First-principles data

With PBEsol ΔSCF on r2SCAN+rVV10 geometries, we obtain for a surface Ti atom (bonded to 5 N, and to Cl of the adsorbate; 0.1 Å below the adsorbate-free surface's top heavy atom; one of 2 alike) beside intact adsorbed SiH2Cl2 on clean (100) surface of TiN (coverage 0.86 × 10¹⁴ cm⁻²) (remark: its lab check passed, but had no case like this; at best metastable, as a reacted form is lower) a Ti 2p3/2 CLS relative to the substrate component of -0.02 eV.